Crystal & Functional & Remark & Migration barrier of the Ge interstitial or interstitialcy (along [11-4]) [eV] \\
\hline
germanium grain boundary diffusion in fcc gold at the Σ9 (221)[1$\bar{1}$0] symmetric tilt GB & GGA-PBEsol & the same calculation in r2SCAN missed its lab check; may depend on the cell's width & 1.00 \\